Simulation summary

an O vacancy near the interface of monoclinic HfO2(001) on amorphous SiO2 (0.6 Å into the amorphous SiO2 from interface 1, at a site bonded to 1 Hf + 1 Si) was studied in r²SCAN (remark: one site in one model; a metastable level in HSE06; the same calculation in HSE06 missed its lab check), where its CTL (+2/+1) relative to the m-HfO$_{2}$ VBM equals 4.06 eV and its CTL (+1/0) relative to the m-HfO$_{2}$ VBM equals 2.63 eV.